Simulation summary

the elementary step Al(C2H5)2F* + * → Al(C2H5)2* + F* on RuAl(100) with Al termination was studied in rev-vdW-DF2, where its Al-F distance in the transition state (breaking bond) equals 3.26 Å, its magnitude of the transition state's imaginary frequency (rigid slab) equals 88 cm-1, its net Bader charge on the adsorbate in the transition state equals -0.56 e and its zero-point correction to the forward barrier equals -0.04 eV.